Simulation summary

Within r2SCAN, 2H-GeH is found to have a ρ_calc of 3.31 g/cm³, an E_compound − E_competing phases of 98 meV/atom and an atomization energy per atom of 3.01 eV per atom.
Within r2SCAN, α-SrSi2 is found to have a ρ_calc of 3.41 g/cm³, an E_compound − E_competing phases of -30 meV/atom and an atomization energy per atom of 4.13 eV per atom. In experiments on it, the density is 3.35 g/cm³ (cubic).
Na2Gd7C4F7 (R-3m) was studied in PBE, where its ρ_calc equals 6.74 g/cm³, its E_compound − E_competing phases equals 94 meV/atom, its atomization energy per atom equals 5.34 eV per atom and its density of states at the Fermi level equals 0.02 per eV per atom.
PbCrO(BO3) (Pnma) was studied in r2SCAN, where its ρ_calc equals 6.51 g/cm³, its E_compound − E_competing phases equals -22 meV/atom and its atomization energy per atom equals 5.62 eV per atom.
Rb2LiAlF6 (Fm-3m) was studied in r2SCAN, where its ρ_calc equals 4.02 g/cm³ and its atomization energy per atom equals 4.64 eV per atom.
Within r²SCAN+rVV10, BiCdO2I (I4mm) is found to have a ρ_calc of 7.83 g/cm³ and an atomization energy per atom of 3.37 eV per atom.
Rh2Pt4GeSi (Cm) (no spin) was studied in r2SCAN, where its ρ_calc equals 15.50 g/cm³, its atomization energy per atom equals 5.72 eV per atom and its density of states at the Fermi level equals 0.79 per eV per atom.
Within r2SCAN, AuAlSiTe4 (C2) is found to have a ρ_calc of 5.40 g/cm³, an E_compound − E_competing phases of 34 meV/atom and an atomization energy per atom of 3.20 eV per atom.